{"compound": "regular Si-Si bond plus N near the Si4O5N2-on-Si(001) interface", "system": "1.0 Å from interface 1 on the Si side", "method": "TASK", "remark": "one site in one model; shallow levels aren't counted", "stable charge state at the Si VBM [e]": 0.00, "stable defect charge at the n-type limit of the Si gap (EF = E_CBM) [e]": -1}